Simulation summary

When the reaction Si-CH3 + HF → Si-F + CH4 of one molecule with one Si-CH3 bond in hydrogenated a-SiC containing 42 atom % H (Si40C44H60 supercell) (at one 1.86 Å bond picked as typical, with the attacked Si bonded to 4 C, and the leaving C to 3 H and 1 Si at angles of 107°, 113° and 114° to the bond) is calculated with r²SCAN+rVV10 (remark: the glass is a bond-switching model; other bonds change too), the zero-point energy (ZPE) contribution to the transition state energy, referenced to the isolated molecule and the empty glass is 0.04 eV.